DFT results

At the harmonic transition-state theory on r2SCAN+rVV10//rev-vdW-DF2 level, the dissociation of adsorbed PtCl₂(CO)₂ into adsorbed PtCl(CO)₂ and adsorbed Cl on the Si-terminated (011) surface of PtSi (b < a < c setting) precovered with 17.7 Pt per nm² (cell cross-section 1.58 nm^2) (remark: the same calculation in rev-vdW-DF2 missed its lab check on clean surfaces' barriers; the surface itself rearranges; may be too fast, as any rise to the separated fragments isn't counted) shows a log10 of the reaction probability per gas-surface collision at 300 °C of 0.0.
At the harmonic transition-state theory on optB88-vdW//rev-vdW-DF2 level, the dissociation of adsorbed HCOOH into adsorbed HCOO and H on Ir(111) at an EtCp precoverage of 1.9 nm⁻² (slab area 1.61 × 10⁻¹⁴ cm² per cell) (remark: the same calculation in rev-vdW-DF2 missed its lab check on clean surfaces' barriers; any barrier to entering the layer is left out) shows a log10 of the reactive sticking probability at 300 °C, assuming no blocking by the layer of 0.0.
According to harmonic transition-state theory on RPBE//rev-vdW-DF2, the reaction Cu(dmap)2* → Cu(CH3N(CH3)CH2CH(CH2)O)(dmap)* + H* on Al-terminated θ-CuAl2(001) precovered with 1.6 dmap per nm² (1.83 nm² cell, dmap: 1-dimethylamino-2-propoxide) (remark: the surface itself rearranges; the layer rearranges into a higher form than its reference, and a lower one may exist; may be too fast, as any rise to the separated fragments isn't counted) has a log10 of the reactive sticking probability at 300 °C, assuming no blocking by the layer of -16.7.
According to harmonic transition-state theory on RPBE//rev-vdW-DF2, the reaction SiH2I2* → SiH2I* + I* on Co/Si-terminated CoSi(100) precovered with 8.5 Cl per nm² (1.17 nm² cell) (remark: the saddle has no imaginary mode on a rigid slab; the surface itself rearranges; the layer rearranges into a higher form than its reference, and a lower one may exist; the barrier may be too low, as DFT didn't follow the whole path) has a log10 of the reactive sticking probability at 300 °C, assuming no blocking by the layer of -41.7.
According to harmonic transition-state theory on optB88-vdW//rev-vdW-DF2, the reaction Ni(tmeda)Cl2* → Ni(tmeda)Cl* + Cl* on Ni/Si-terminated NiSi(111) precovered with 2.6 Si per nm² (1.54 nm² cell, tmeda: tetramethylethylenediamine) (remark: the same calculation in rev-vdW-DF2 missed its lab check on clean surfaces' barriers; the surface itself rearranges; may be too fast, as any rise to the separated fragments isn't counted; further bonds break past the saddle) has a log10 of the reaction probability per gas-surface collision at 300 °C of 0.0.
According to harmonic transition-state theory on RPBE//rev-vdW-DF2, the conversion of adsorbed dicarbonyl(cyclopentadienyl)ethylruthenium to Ru(C2H4)Cp(CO)2* + H* on Ru(10$\bar{1}$5) precovered by 4.1 C$_2$H$_5$ per nm² (slab area 1.69 × 10⁻¹⁴ cm² per cell) (remark: any barrier to entering the layer is left out; may be too fast, as any rise to the separated fragments isn't counted) has a log10 of the reactive sticking probability at 300 °C, assuming no blocking by the layer of -26.0.
According to harmonic transition-state theory on r2SCAN+rVV10//rev-vdW-DF2, MoO$_2$I$_2$* → MoOI$_2$* + O* on Mo(110) precovered with 10.7 CO/nm² (slab area 1.12 × 10⁻¹⁴ cm² per cell) (remark: the same calculation in rev-vdW-DF2 missed its lab check on clean surfaces' barriers; the saddle has no imaginary mode on a rigid slab; may be too fast, as any rise to the separated fragments isn't counted) has a log10 of the reactive sticking probability at 300 °C, assuming no blocking by the layer of 0.0.
At the harmonic transition-state theory on RPBE//rev-vdW-DF2 level, H loss from SiHCl$_3$* to give SiCl$_3$* and H* on the Si-terminated (111) facet of NiSi$_2$ already carrying 8.7 Cl adatoms per nm² (slab area 1.15 × 10⁻¹⁴ cm² per cell) (remark: the barrier may be too high, as the path starts above the reactants' lowest state; the surface itself rearranges; the layer rearranges into a higher form than its reference, and a lower one may exist; may be too fast, as any rise to the separated fragments isn't counted) shows a log10 of the reactive sticking probability at 300 °C, assuming no blocking by the layer of -36.7.
According to harmonic transition-state theory on r2SCAN+rVV10//rev-vdW-DF2, the Rh(211) surface step CH$_3$OH(a) → CH$_3$O(a) + H(a) (1.7 MeCp/nm² preadsorbed) (slab area 1.78 × 10⁻¹⁴ cm² per cell) (remark: the same calculation in rev-vdW-DF2 missed its lab check on clean surfaces' barriers; the layer has a lower arrangement that the search missed; any barrier to entering the layer is left out; the slab's lower magnetic state isn't used) has a log10 of the reactive sticking probability at 300 °C, assuming no blocking by the layer of 0.0.
According to harmonic transition-state theory on optB88-vdW//rev-vdW-DF2, the reaction NiCp(NO)* → Ni(cyclo[CCHCHCHCH])(NO)* + H* on Al/Ni-terminated NiAl(110) precovered with 3.0 (Cp) per nm² (slab area 1.64 × 10⁻¹⁴ cm² per cell) (remark: the same calculation in rev-vdW-DF2 missed its lab check on clean surfaces' barriers; any barrier to entering the layer is left out; may be too fast, as any rise to the separated fragments isn't counted) has a log10 of the reactive sticking probability at 300 °C, assuming no blocking by the layer of -3.6.
At the harmonic transition-state theory on rev-vdW-DF2 level, H loss from SiHCl$_3$* to give SiCl$_3$* and H* on the Si-terminated (110) facet of Mo$_3$Si already carrying 14.8 F adatoms per nm² (slab area 1.35 × 10⁻¹⁴ cm² per cell) (remark: this method missed its lab check on clean surfaces' barriers; the layer has a lower arrangement that the search missed; the surface itself rearranges; counts from the reactant's rearranged layer; the top may be too high, as its layer is in a higher form than the reactant's; may include a further rebuilding of the surface; the barrier may be too low, as DFT didn't follow the whole path) shows a log10 of the reactive sticking probability at 300 °C, assuming no blocking by the layer of -14.1.
At the harmonic transition-state theory on RPBE//rev-vdW-DF2 level, TiF$_4$(ads) → TiF$_3$(ads) + F(ads) on TiSi$_2$(111) (C54 phase, Si termination, Cl precoverage 10.3 nm⁻²) (slab area 1.36 × 10⁻¹⁴ cm² per cell) (remark: the surface itself rearranges; counts from the reactant's rearranged layer; the top may be too high, as its layer is in a higher form than the reactant's; may include a further rebuilding of the surface; a lower path, on which other bonds change too, may exist; only an estimate, as no saddle converged; may be too fast, as any rise to the separated fragments isn't counted) shows a log10 of the reactive sticking probability at 300 °C, assuming no blocking by the layer of -38.2.
At the harmonic transition-state theory on r2SCAN+rVV10//rev-vdW-DF2 level, the reaction Al(C$_2$H$_5$)$_3$* → Al(C$_2$H$_5$)$_2$* + C$_2$H$_5$* on Al-terminated Al$_3$Ti(110) precovered with 5.0 C$_2$H$_5$ per nm² (slab area 1.4 × 10⁻¹⁴ cm² per cell) (remark: the same calculation in rev-vdW-DF2 missed its lab check on clean surfaces' barriers; the layer rearranges into a higher form than its reference, and a lower one may exist; may be too fast, as any rise to the separated fragments isn't counted; further bonds break past the saddle) shows a log10 of the reactive sticking probability at 300 °C, assuming no blocking by the layer of -12.3.
At the harmonic transition-state theory on r2SCAN+rVV10//rev-vdW-DF2 level, the reaction ScCp3* → ScCp2* + (Cp)* on Al/Sc-terminated Al3Sc(111) precovered with 2.5 CH3CH(CH2)CH3 per nm² (slab area 2.03 × 10⁻¹⁴ cm² per cell) (remark: the same calculation in rev-vdW-DF2 missed its lab check on clean surfaces' barriers; the barrier may be too high, as the path starts above the reactants' lowest state; any barrier to entering the layer is left out; only an estimate, as no saddle converged; may be too fast, as any rise to the separated fragments isn't counted) shows a log10 of the reactive sticking probability at 300 °C, assuming no blocking by the layer of 0.0.
According to harmonic transition-state theory on RPBE//rev-vdW-DF2, the reaction Ni(CH2CHCH2)(Cp)* → Ni(Cp)* + CH2CHCH2* on Ni-terminated δ-Ni2Si(100) (axes b < a < c) precovered with 4.8 I per nm² (slab area 1.05 × 10⁻¹⁴ cm² per cell) (remark: a lower path may have been missed; DFT didn't follow the whole path; may be too fast, as any rise to the separated fragments isn't counted) has a log10 of the reactive sticking probability at 300 °C, assuming no blocking by the layer of -24.5.
According to harmonic transition-state theory on optB88-vdW//rev-vdW-DF2, the reaction Co(tmeda)Cl2* → CoCl2* + tmeda* on Si-terminated CoSi2(111) precovered with 2.7 N(CH3)2 per nm² (1.49 nm² cell, tmeda: tetramethylethylenediamine) (remark: the same calculation in rev-vdW-DF2 missed its lab check on clean surfaces' barriers; DFT didn't follow the whole path; may be too fast, as any rise to the separated fragments isn't counted; further bonds break past the saddle) has a log10 of the reactive sticking probability at 300 °C, assuming no blocking by the layer of 0.0.
According to harmonic transition-state theory on rev-vdW-DF2, bond scission in SiH$_3$N(CH$_3$)$_2$* to give N(CH$_3$)$_2$* and SiH$_3$* on Si-terminated NbSi$_2$(10$\bar{1}$2) with a pre-existing I adlayer of 5.2 atoms per nm² (slab area 1.53 × 10⁻¹⁴ cm² per cell) (remark: this method missed its lab check on clean surfaces' barriers; the layer rearranges into a higher form than its reference, and a lower one may exist; may be too fast, as any rise to the separated fragments isn't counted; further bonds break past the saddle) has a log10 of the reactive sticking probability at 300 °C, assuming no blocking by the layer of -12.6.
According to harmonic transition-state theory on optB88-vdW//rev-vdW-DF2, SiCl$_4$(ads) → SiCl$_3$(ads) + Cl(ads) on WSi$_2$(112) (tetragonal, Si termination, O precoverage 12.1 nm⁻²) (slab area 1.24 × 10⁻¹⁴ cm² per cell) (remark: the same calculation in rev-vdW-DF2 missed its lab check on clean surfaces' barriers; the barrier may be too high, as the path starts above the reactants' lowest state; the surface itself rearranges; the layer rearranges into a higher form than its reference, and a lower one may exist; may include a further rebuilding of the surface; the barrier may be too low, as DFT didn't follow the whole path; may be too fast, as any rise to the separated fragments isn't counted) has a log10 of the reactive sticking probability at 300 °C, assuming no blocking by the layer of -14.9.
According to harmonic transition-state theory on rev-vdW-DF2, the SiH$_2$Cl$_2$* → SiH$_2$Cl* + Cl* step on CsCl-type RuSi(110) with Ru/Si termination and 16.5 Ru atoms nm⁻² of precoverage (slab area 0.97 × 10⁻¹⁴ cm² per cell) (remark: this method missed its lab check on clean surfaces' barriers; the surface itself rearranges; the program warned about an electronic state; a lower path, on which other bonds change too, may exist; the path may rise further; only an estimate, as no saddle converged) has a log10 of the reaction probability per gas-surface collision at 300 °C of -1.5.
At the harmonic transition-state theory on RPBE//rev-vdW-DF2 level, SiH$_3$Cl(ads) → SiH$_2$Cl(ads) + H(ads) on MoSi$_2$(112) (tetragonal, Si termination, Cl precoverage 8.1 nm⁻²) (slab area 1.24 × 10⁻¹⁴ cm² per cell) (remark: the layer has a lower arrangement that the search missed; the surface itself rearranges; the layer rearranges into a higher form than its reference, and a lower one may exist; may include a further rebuilding of the surface) shows a log10 of the reactive sticking probability at 300 °C, assuming no blocking by the layer of -26.2.